At the ωB97X-D3(BJ) level, the transition state of the gas-phase oxygen transfer Rh(C2H4)2(acac) + N2O → RhO(C2H4)2(acac) + N2 (singlet path; acac: acetylacetonate) (remark: spin-contaminated) shows a breaking N–O bond length of 1.59 Å, a Mayer bond order of the scissile nitrogen–oxygen bond of 0.64, a forming Rh–O bond length of 2.12 Å and a Mayer bond order of the forming Rh-O bond of 0.65.